According to DFT-PBEsol, M'-erbium tantalate (lattice fixed to that of ScTaO4) has a highest spin magnetic moment among all atomic sites of 2.877 μB.
At the DFT-r2SCAN level, rhombohedral Al2Hf5C3 (space group R-3m, no. 166) shows a volume per atom of 15.7 Å^3/atom.
According to DFT-r2SCAN, orthorhombic Nb2TaTi3GeSi2 (space group Imm2, no. 44) has a density of 7.375 g/cm³, an average nearest-neighbor distance of 2.589 Å, a length of lattice vector a of 7.104 Å, a b-axis lattice constant of 11.86 Å and a lattice parameter c of 6.834 Å.
According to SOGGA, tetragonal V2ZnO4 (space group I4_1/amd, no. 141) (+2% (001) biaxial strain) has a net magnetic moment μ of 0.00 μB/atom.
At the DFT-r2SCAN level, monoclinic Zr2HfScN4 (space group P2/m, no. 10) shows a density of states within about 0.2 eV of the Fermi energy of 0.269 states/eV per atom, a Hill-averaged shear modulus G_H of 172.5 GPa, an aggregate Young's modulus Y (VRH) of 422.2 GPa, a Hill-averaged Poisson ratio of 0.224, a longitudinal sound speed in the polycrystalline material of 7.707 km/s and an aggregate shear-wave velocity V_S of 4.598 km/s.
At the PBEsol+DMFT level, YCoIn5 (space group P4/mmm) shows a largest lasting magnetic moment of any d shell in the paramagnetic regime of 0.133 μB, a largest instantaneous d-electron local moment of 1.384 μB and a mass enhancement factor of 1.172.
At the PET-OMat-S (machine-learned potential) level, rhombohedral Al3Ir3Si (space group R-3m, no. 166) shows a Hill-averaged shear modulus G_H of 60.19 GPa, an aggregate Young's modulus Y (VRH) of 163.1 GPa, an elastic stiffness constant C11 of 299.8 GPa, an elastic stiffness constant C12 of 153.6 GPa, an elastic stiffness constant C13 of 116.7 GPa and an elastic stiffness constant C33 of 308.1 GPa.
At the DFT-HSE06 level, hexagonal titanium nitride (space group P6_3/mmc, no. 194) shows a calculated E_g of 0.00 eV. Measurements on TiN (phase not stated) find a band gap of 0 eV (metallic, no gap).
According to DFT-r2SCAN, hexagonal Al3Cu2Eu (space group P6/mmm, no. 191) has a volume per atom of 17.2 Å^3/atom.
At the DFT-r2SCAN level, rhombohedral potassium hexafluoroiodate (space group R-3m, no. 166) shows a strong optical absorption onset E_onset at 10 μm⁻¹ of 4.162 eV, a reflectance R at λ = 589 nm of 6.747 %, a refractive index at 589 nm of 1.702, an optical extinction coefficient at a wavelength of 589 nm of 0.000, a refractive index at 193 nm of 1.593 and an optical extinction coefficient at a wavelength of 193 nm of 0.000.
According to DFT-r2SCAN, monoclinic ordered PbS0.625Se0.375 (space group Cm, no. 8) (Cm-type order, 50% pairs of dissimilar atoms) has a volume per atom of 27.7 Å^3/atom.
According to DFT-r2SCAN, triclinic ordered KSn2Se0.5S3.5 (space group P1, no. 1) (+2% (010) biaxial strain) has an electron effective mass m* of 0.76 m₀.
At the DFT-r2SCAN level, tetragonal ordered TaW0.8Mo0.2 (space group P4/mmm, no. 123) (+3% [110] uniaxial strain, lateral dimensions fixed) (remark: doubtful) shows an energy relative to the unstrained structure of 15.83 meV atom⁻¹.
According to optB88-vdW, orthorhombic ordered SnS0.75Te0.25 (space group Amm2, no. 38) has a volume per atom of 27.3 Å^3/atom.
At the DFT (LDA) level, CaTe (space group R-3m) (remark: doubtful: the cell is unstable against strain in DFT) shows an elastic stiffness constant C11 of 43.92 GPa, an elastic stiffness constant C12 of 44.50 GPa, an elastic stiffness constant C13 of 2.98 GPa, an elastic stiffness constant C33 of 16.10 GPa and an elastic stiffness constant C44 of -5.13 GPa.
At the DFT-PBEsol level, RuAg3Co2 (space group P3m1) shows a net magnetic moment μ of 0.55 μB/atom.